Compound & System & Functional & Remark & Quadrupole coupling C_Q of ¹⁷O [MHz] \\
\hline
InGaZnO$_4$ in the amorphous phase & O atom (bonded to 1 Ga and 3 Zn; 2.62 Å from the defect) at an O vacancy holding one H (charge -1; as H on metal; the missing O was bonded to 1 In, 1 Ga and 2 Zn; nearest metals Ga at 1.7 Å, Zn at 2.0 Å, Zn at 2.4 Å, In at 3.1 Å and Ga at 3.2 Å) & HSE06 on r2SCAN geometries & such values missed their lab check; a learned potential made the glass; it may ionize in a larger cell; metals trap two of the electrons, and in HSE06 such forms are almost never as stable as charge +1; the sign means little, as η is near 1 & -1.68 \\